Computed values

## tetragonal Li2FeTe2 in P-4m2, +1% biaxial strain in the (001) plane, other dimensions held
GGA-PBE results
remark: not the ground state
mean distance to the nearest neighbour: 2.743 Å
shortest distance from Li to its first shell of neighbours: 2.718 Å
longest distance from Li to its first shell of neighbours: 2.845 Å

## HfTiN2 in P4/mmm, +3.6% shear strain between [100] and [001]
GGA-PBE results
mean distance to the nearest neighbour: 2.208 Å
shortest distance from Ti to its first shell of neighbours: 2.208 Å
longest distance from Ti to its first shell of neighbours: 2.216 Å

## pyrochlore La2Ti2O7, +3% uniaxial strain along [110], other dimensions held
GGA-PBE results
mean distance to the nearest neighbour: 2.088 Å
shortest distance from Ti to its first shell of neighbours: 2.000 Å
longest distance from Ti to its first shell of neighbours: 2.062 Å

## monoclinic PdP2 in C2/c, on the lattice of NiP2
GGA-PBEsol results
mean distance to the nearest neighbour: 2.147 Å
mean distance from the Pd site to its 4 nearest neighbours: 2.212 Å